According to r2SCAN, the (112) surface of WCoNi2 (space group I4/mmm) has a vacuum work function of 5.14 eV.

According to PBEsol, a FeB-type zirconium monosilicide(110) slab has a vacuum work function of 3.76 eV.

At the r2SCAN level, a MoN3Nb(021) slab (space group Cmcm, no. 63) shows a vacuum work function of 5.45 eV.

At the r2SCAN level, a NiSc(111) slab (space group Cmcm, no. 63) (no spin) shows a vacuum work function of 3.56 eV.

According to r2SCAN, a Ni5Pt3(110) slab (space group P4/mmm, no. 123) has a vacuum work function of 4.69 eV.

At the r2SCAN level, a ThCr2Si2-type Co2Si2Sr(103) slab (no spin) shows a vacuum work function of 3.48 eV.

At the r2SCAN level, a tantalum hemicarbide(010) slab (space group Cmce, no. 64) shows a vacuum work function of 4.41 eV.

According to r2SCAN, an ordered NiGe0.125Si0.875(02-1) slab (space group P-1, no. 2) (no spin) has a vacuum work function of 4.94 eV.

At the r2SCAN level, a Hf2NPt(010) slab (space group Cmcm, no. 63) shows a vacuum work function of 4.58 eV.

According to r2SCAN, the (001) surface of K3Cr2V2F13 (space group I4/mmm) has a vacuum work function of 7.63 eV.

At the r2SCAN level, the (001) surface of CaTbGe3 (space group Pmmn) shows a vacuum work function of 2.23 eV.

According to r2SCAN, a BaGeRuSc2(001) slab (space group P4/nmm, no. 129) has a vacuum work function of 1.86 eV.